First-principles data

HSE06-D3(BJ)//r²SCAN+rVV10 gives C6H6 adsorbed on amorphous HfO2 with 6.7 OH per nm² (1.19 nm² cell) (remark: not checked against measurements; one patch of a glass that a learned potential made) a molecular ΔE_ads (negative for binding) of -0.89 eV.
ωB97X-D3(BJ) predicts that the transition state of the gas-phase reaction Si(CH3)3(N(CH3)2) + SiCl(OSiH3)3 → SiCl(CH3)3 + Si(OSiH3)3(N(CH3)2) (singlet path; second reactant: a molecular model of a chloride; surface modeled: silica) has a breaking Si–N bond length of 2.05 Å, a bond order (Mayer) of the Si–N bond undergoing cleavage of 0.61, a breaking Si–Cl bond length of 2.90 Å, a bond order (Mayer) of the Si–Cl bond undergoing cleavage of 0.20, a length of the developing silicon–chlorine bond of 2.60 Å and a forming-bond Si-Cl Mayer BO of 0.43.
r2SCAN predicts that an O atom (bonded to 3 In and 1 Zn; 2.71 Å from the defect) at an O vacancy (charge 0; the missing O was bonded to 3 In; nearest metals In at 1.8 Å, In at 1.9 Å, In at 2.3 Å, Ga at 3.2 Å and Zn at 3.6 Å) in amorphous InGaZnO4 with a low mass density of 4.75 g cm⁻³ (remark: such values missed their lab check; a learned potential made the glass; the sign means little, as η is near 1) has a nuclear quadrupole coupling constant C_Q of ¹⁷O of 1.97 MHz and an asymmetry η_Q of the quadrupole coupling tensor of 0.91.
RPBE ΔSCF on r²SCAN+rVV10 geometries gives a P atom (bonded to 3 H, and to Al of the surface) of intact adsorbed PH3 on Al(111) (clean surface) (adsorbed at an areal density of 0.91/nm²) (remark: not checked against measurements) a phosphorus 2p3/2 core-electron binding energy shift (ΔCEBE) from P bonded to 3 H in gaseous PH3, after addition of the work function of the surface without adsorbate of -1.78 eV.
rev-vdW-DF2 predicts that the Al_Mo defect 3.0 Å below the Mo(100) surface has a Δz of Al from the topmost clean-surface atoms (positive outward) of -3.06 Å, a shift of Al from its lattice site of 0.03 Å, an Al–Mo NN distance of 2.73 Å, a QTAIM charge of Al of 1.04 e and a maximum host-atom displacement of 0.17 Å.
r²SCAN + transition-state theory gives amorphous Ga2O3 containing an H_i defect (structure 8, 180 atoms per cell) (remark: a learned potential made the glass; not checked against measurements) a ratio of proton to deuteron diffusivity at 100 °C of 2.4, a ratio of proton to deuteron diffusivity at 200 °C of 1.9, a ratio of proton to deuteron diffusivity at 300 °C of 1.7 and a ratio of proton to deuteron diffusivity at 400 °C of 1.6.
PBEsol on HSE06 geometries predicts that the Va_O–Va_Zr pair in monoclinic zirconium(IV) oxide (space group P21/c, No. 14) (charge -3, spin 1/2, on the O site with 3 Zr at a mean 2.09 Å, about C1 symmetry, nucleus: Zr with 6 O at 2.04 to 2.26 Å, with the most spin) (remark: hardly checked against measurements for such a metal; the orbital term is left out, and may be large; the isotropic part lacks core polarization) has a ⁹¹Zr dipolar hyperfine term T (A∥ = a_iso + 2T) of -15.0 MHz.
r2SCAN predicts that polar Pca2₁ HfO2 containing Sc on 6.25% of cation sites together with compensating O-site vacancies on 1.56% of O sites ((001) layer biaxially strained by +1%, one Hf30Sc2O63 quasirandom cell, no configurational averaging) (remark: not checked against measurements) has a mean strain-clamped static permittivity, electronic plus ionic of 22.5, an out-of-plane static dielectric constant at fixed strain of 23.2, an average high-frequency dielectric constant ε_∞ of 4.66, an ε_11^S (static, a = long axis) of 19.7, an ε_22^S (static) of 24.6 and a κ along the polar axis c (static, fixed strain) of 23.2.
r²SCAN+rVV10 predicts that single Fe adatom on a free-standing pristine 1T-HfSe2 monolayer (at the saddle point for penetration through the sheet) has a distance of the atom from the monolayer mid-plane of 0.34 Å, an atoms-in-molecules (AIM) charge on Fe of 0.13 e, a Hirshfeld-partitioned spin magnetization on Fe of 2.26 μ_B, a total magnetization of 2 μ_B, a shortest Fe-Se distance of 2.25 Å and a shortest Fe-Hf distance of 2.52 Å.
transition-state theory on r²SCAN+rVV10 gives the reaction [C5H7O2]* + HfI4 → I* + [C5H7O2]HfI3* at a full inhibitor layer of acetylacetone (enol) (bound by Hacac → C5H7O2* + ½ H2; 2.7 per nm²) on bare Cu(111) (1.48 nm² cell, gas at 10 Pa) (remark: not checked against measurements; from a constrained structure, not a true saddle; the top may be a constrained point on the way into the layer; with estimated vibrations) an Arrhenius parameter E_a for the rate constant from the adsorbed state at 250 °C of 0.18 eV, a log10 of the prefactor of the reaction from the adsorbed state in s⁻¹ at 250 °C of 12.1, a common logarithm of the forward reaction rate coefficient (per second, from the adsorbed state) at 250 °C of 10.3 and a log10 of the reactive sticking coefficient at 250 °C of -3.6.
HSE06-D3//r²SCAN+rVV10 gives NiCp2 adsorbed on amorphous Al2O3 with 7.2 OH per nm² (molecularly adsorbed at 0.90 per nm²) (remark: not checked against measurements; one small patch, and a learned potential made the glass; the surface is metastable, as it has a lower form) an E_ads (negative for stable adsorption) of -0.94 eV.
r2SCAN gives the asymmetric 40.5° grain boundary (5 -14 3)/(-5 -13 6) (Σ23) in CsCl-type IrAl an area-normalized excess volume of 0.53 Å, a nearest-neighbor Al-Al distance (shortest) of 2.57 Å, a minimum Al-Ir distance of 2.38 Å and a nearest-neighbor Ir-Ir distance (shortest) of 2.58 Å.
r²SCAN+rVV10 gives baddeleyite-type (P21/c) HfO2 with 12.5% Ta substitution and 3.12% charge-compensating vacancies, both as a share of cation sites (fully relaxed Hf27Ta4O64 supercell, one special quasi-random structure) a mean Ta charge state from Bader partitioning, positive for electron loss of 3.01 e, a mean Hf charge state from Bader partitioning, positive for electron loss of 2.72 e and a mean O charge state from Bader partitioning, positive for electron loss of -1.34 e.
RPBE//rev-vdW-DF2 predicts that Al(CH3CH(CH2)CH3)2Cp adsorbed on Al-terminated Al3Ta(110) (remark: the same calculation in rev-vdW-DF2 missed its lab check; some starts fell apart, so it may be short-lived) has a formation energy referenced to the free CpAl(CH3CH(CH2)CH3)2 molecule of 0.80 eV and a formation energy relative to Al(s), CH4(g) and H2(g) of 13.65 eV.
HSE06-D3(BJ)//r²SCAN+rVV10 gives the ligand transfer O* + Hacac → O-H* + acac*, which hands acac to a top Si atom (originally bonded to 4 O) on amorphous SiO2 bearing 1.4 free OH groups per nm² (surface area of 1.45 nm² per cell) (remark: not checked against measurements; one patch of a glass that a learned potential made; the site is in a strained three-membered ring; the surface is metastable, as it has a lower form) an adsorption energy of the reactant in the initial state, negative when bound of -1.62 eV, a reaction energy referenced to the separated reactants of -1.20 eV and a reaction energy (from the separated reactants to the product, in the surface's lowest form found) of -1.56 eV.
rev-vdW-DF2 gives a single adsorbed palladium atom on bare (0001)-oriented theta-TaN terminated by its tantalum plane a d_TS(ad–Ta), shortest, lowest-barrier hop of 2.56 Å, a saddle-point height over the outermost atom of the clean surface, lowest-energy hopping path of 2.03 Å, a Bader charge at the saddle point for the most favorable hop of -0.69 e and an unsigned Hirshfeld spin moment of the adatom in the transition state for the easiest hop of 0.00 μ_B.